Calculated properties

Task: estimate the DFT (PBEsol) result for Al4BGaN8Sc2 [I-4m2] (remark: doubtful: the cell and its end members may not have kept one structure).
Answer: enthalpy of mixing ΔH_mix from the P-42m end members ScGaAl2N4 and ScBAl2N4 35.24 meV/atom

Task: estimate the DFT (PBEsol) result for the (11-20) surface of Al2CS [P3m1] (3.4 Å film).
Answer: ionisation energy 5.34 eV

Q: What does PBE+D3 give for an isolated sheet of Al2SSe?
A: The calculated largest eigenvalue gap in the neighborhood of the Fermi level is 2.090 eV and the calculated highest occupied to lowest unoccupied eigenvalue gap is 2.090 eV.

Task: estimate the MACE-MPA-0 (machine-learned potential) result for the (11-20) surface of Ga2PSb [P3m1] (6.1 Å film).
Answer: surface energy 0.39 J m-2